free-standing (011) slab of polar orthorhombic (Pca21) HfO<sub>2</sub> with 8 cation layers, P ∥ c, 3 HCl(ads) per face, 37 Å² cell; r2SCAN+rVV10 (remark: not checked against measurements; it may have no barrier to the lower form; only metastable); mean Bader charge of H2O bound to no cations (at the polarization's positive face) 0.05 e
the reaction CH3CH(CH3)OH* → CH3CH(CH2)OH* + H* on Ru(0001) precovered with 11.8 F per nm², 1.02 nm² cell; harmonic transition-state theory on rev-vdW-DF2 (remark: this method missed its lab check on clean surfaces' barriers; the barrier may be too high, as the path starts above the reactants' lowest state; may be too fast, as any rise to the separated fragments isn't counted); log₁₀ of the forward rate constant k<sub>f</sub> (s⁻¹) at 200 °C -1.7; log₁₀ of the forward rate constant k<sub>f</sub> (s⁻¹) at 300 °C 0.7; log₁₀ of the forward rate constant k<sub>f</sub> (s⁻¹) at 400 °C 2.4
reaction Rh(C2H4)2(Cp)* + O* → Rh(C2H4)2* + cyclo[CH(O)CHCHCHCH]* on Rh(111) precovered with 5.1 O per nm², supercell area of 1.57 nm²; harmonic transition-state theory on r2SCAN+rVV10//rev-vdW-DF2 (remark: the same calculation in rev-vdW-DF2 missed its lab check on clean surfaces' barriers; only an estimate, as no saddle converged; the slab's lower magnetic state isn't used; may be too fast, as any rise to the separated fragments isn't counted); log10 of the forward reaction rate per site in s⁻¹ at unit coverages and 200 °C 0.2; log10 of the forward reaction rate per site in s⁻¹ at unit coverages and 300 °C 2.5; log10 of the forward reaction rate per site in s⁻¹ at unit coverages and 400 °C 4.1
indium gallium oxide (amorphous, 1 In per 2 Ga), O atom (bonded to 1 In and 2 Ga at 1.82 to 2.07 Å), sample 6, generated by quenching, no defect introduced; HSE06 on r2SCAN geometries (remark: such values missed their lab check; a learned potential made the glass); electric quadrupole coupling constant C_Q of the O-17 nucleus 5.32 MHz
hafnium nitride (HfN) (Fm-3m), Cl bound to the N vacancy, Cl adjacent to 6 Hf and 12 N, including the cost of creating the vacancy, HCl as Cl source with H<sub>2</sub> as by-product, elemental reservoir for the removed N; r2SCAN meta-GGA (remark: not checked against measurements); solution energy without ZPE correction 6.41 eV; E<sub>sol</sub> (with ZPE) 6.42 eV
amorphous In-Zn oxide (In:Zn = 2:1), O atom (of those within 4 Å) whose 1s level changes most at an O vacancy holding one H (charge -1; with two electrons trapped on metals); r2SCAN ΔSCF (remark: not checked against measurements; a learned potential made the glass; most sites may ionize in a larger cell; some sites aren't minima in HSE06; some sites include a lasting rearrangement of the glass; most sites are probably less stable than at charge +1); site-to-site variation (1σ) in the O 1s core-level shift across 22 sites 0.40 eV
Si(111), with one Cl on each top Si atom, O atom (bonded to 2 Si of the surface) of reacted H2O2 (split into H2O (with no bond to the surface) and O (on Si)), coverage 0.87 per nm²; r2SCAN+rVV10 (remark: other products may be lower); shortest O–Si bond length to the surface 1.61 angstrom; length of the longest bond from oxygen to surface silicon 1.63 angstrom; height relative to the topmost heavy atom of the surface before adsorption -1.8 angstrom
amorphous Ga<sub>2</sub>O<sub>3</sub>, O atom (bonded to 3 Ga; 2.76 Å from the defect) at interstitial H (charge -1; as H on metal; nearest metals Ga at 1.5 Å, Ga at 2.5 Å, Ga at 2.8 Å, Ga at 3.2 Å and Ga at 3.4 Å); HSE06 on r2SCAN geometries (remark: such values missed their lab check; a learned potential made the glass; usually not the lowest form at this charge); electric quadrupole coupling constant C_Q of the O-17 nucleus 6.98 MHz
aqueous reaction GeF<sub>3</sub>-OSi(OH)<sub>3</sub> + F⁻ (Ge–O cleavage, Ge silicate cluster model), with 3 extra explicit water molecules and 1 M etchant, via an associative route; PBE0-D3(BJ)/SMD//B3LYP-D4 (remark: this method missed its lab check); maximum Gibbs energy rise from the reactants or any minimum to a later transition state at 25 °C 35.1 kJ mol⁻¹; log10 of the per-bond transition state theory rate in s⁻¹ at 25 °C in 1 M etchant 6.7
amorphous In-Zn oxide (In:Zn = 5:1), O atom (bonded to 3 In; 2.57 Å from the defect) at an O vacancy holding one H (charge -1; as H on metal; the missing O was bonded to 3 In; nearest metals In at 1.7 Å, In at 2.0 Å, In at 2.3 Å, In at 2.9 Å and Zn at 3.4 Å); HSE06 on r2SCAN geometries (remark: such values missed their lab check; a learned potential made the glass; the structure isn't a minimum in HSE06; it may ionize in a larger cell; metals trap two of the electrons, and in HSE06 such forms are almost never as stable as charge +1); electric quadrupole coupling constant C_Q of the O-17 nucleus 6.45 MHz
aluminum nitride (AlN), Mg-for-Al substitution complexed with H at an interstitial site (Mg<sub>Al</sub>–H<sub>i</sub>), charge -1, spin 1/2, about Cs symmetry, nucleus: N with 4 Al at 1.87 to 1.92 Å and 1 H at 2.14 Å, 2.14 Å from the atom with the most spin; r2SCAN on HSE06 geometries (remark: this charge is never the stable one; in a test radical the isotropic part was over 25% off the all-electron value); isotropic ¹⁴N hfcc 12.4 MHz; dipolar hyperfine coupling T of ¹⁴N (A∥ = A<sub>iso</sub> + 2T) 2.96 MHz
gallium zinc oxide (amorphous, 5 Ga per 1 Zn), Zn atom (bonded to 4 O; 3.26 Å from the defect) at an O vacancy with one H 2.1 Å away (charge -1; as H on metal; the missing O was bonded to 3 Ga; the metals nearest to the vacant site are Ga at 1.5 Å, Ga at 1.6 Å, Ga at 2.1 Å, Ga at 3.2 Å and Zn at 3.3 Å); r2SCAN meta-GGA (remark: such values missed their lab check; a learned potential made the glass; metals trap two of the electrons); nuclear quadrupole coupling constant C_Q of ⁶⁷Zn -13.6 MHz; electric field gradient asymmetry parameter 0.24